{"formula": "RbCdAuS2", "sg": "P2/c", "xc": "r²SCAN+rVV10", "m_h at 5° to the (100) plane normal [mₑ]": 0.68, "b-axis hole mass m_h,b [mₑ]": 0.84, "hole effective mass at 5° from the c axis [mₑ]": 2.1}
{"formula": "Cd2(PO4)(OH)", "sg": "P-1", "xc": "r2SCAN", "hole effective mass at 5° from [1−11] [mₑ]": 2.0, "effective hole mass along a direction 22 degrees from the crystallographic b axis [mₑ]": 3.7, "hole effective mass at 13° from [10−1] [mₑ]": 20}
{"formula": "FrCuUSe3", "sg": "Cmcm", "xc": "r²SCAN+rVV10", "effective hole mass along the crystallographic c axis [mₑ]": 3.5, "hole effective mass along the a axis [mₑ]": 4.8}
{"formula": "Rb2CdCr2O8·2H2O", "sg": "P-1", "xc": "r2SCAN", "hole effective mass m_h* at 19° from the (001) normal [mₑ]": 4.2, "hole effective mass at 31° from [1−10] [mₑ]": 4.9, "effective hole mass along a direction 14 degrees from the crystallographic b axis [mₑ]": 12}